DFT results

We ran MACE-MPA-0+D3(BJ) (machine-learned potential) on a two-dimensional crystal of Sn₂ZrSe₆ and found that its E_form is -0.6 eV per atom.
When NbTaO₅ (Pmc2₁) is calculated with DFT-LDA, the E_form is -2.9 eV per atom.
When Li3Ga2AlO6 (C2/m) is calculated with PBE+D3(BJ) (remark: doubtful: it includes the strain energy of another functional's geometry), the E_form is -2.3 eV per atom.
When CrCsCl₃ (C2/m) is calculated with r²SCAN (remark: not the ground state; doubtful: it includes the strain energy of another functional's geometry), the E_form is -1.8 eV per atom.